Simulation summary

amorphous InGaZnO4 (cooled at 3 K/ps), O atom (bonded to 3 Ga; 3.04 Å from the defect) at an O vacancy holding one H (charge +1; as H on metal; the missing O was bonded to 3 In; nearest metals In at 1.9 Å, In at 2.2 Å, In at 2.3 Å, Ga at 2.9 Å and Ga at 3.5 Å) by DFT-r2SCAN (remark: not checked against measurements; a learned potential made the glass; without the cell's charged background, about 0.2 eV higher per unit of positive charge; with the core hole its sign may differ) → initial-state O 1s binding-energy shift (relative to its element's mean in the defect-free film) 0.01 eV, initial-state O 1s binding-energy shift (relative to the same atom without the defect) 0.19 eV